First-principles data

formula, system, functional, remark, ⁶⁷Zn C_Q [MHz]
underdense amorphous InGaZnO4 of density 4.75 g/cm³, "Zn atom (bonded to 4 O; 2.53 Å from the defect) at interstitial H (charge -1; as a hydroxyl; nearest metals Ga at 2.4 Å, Ga at 2.5 Å, Zn at 2.5 Å, Zn at 3.2 Å and In at 3.4 Å)", HSE06 on r2SCAN geometries, "such values missed their lab check; a learned potential made the glass; metals trap two of the electrons, and in HSE06 such forms are almost never as stable as charge +1; includes a lasting rearrangement of the glass", 23.6